RPBE run on Ni at the Σ7 (321)[-111] symmetric tilt grain boundary in bcc W, one solute atom per 0.94 nm² (remark: the same calculation in r2SCAN missed its lab check) finished: E_seg,min (from a bulk W substitutional site, negative if bound) = -1.23 eV
PBEsol run on Si at the coincidence boundary between W (001) and TiN (001), solute coverage 1 atom per 0.80 nm², 8:9 coincidence cell, 45° rotation, TiN strained -0.2% and -0.2% (remark: not checked against measurements; an idealized interface, with no sites tried inside the TiN) finished: E_seg,min (from a bulk W substitutional site, negative if bound) = -1.75 eV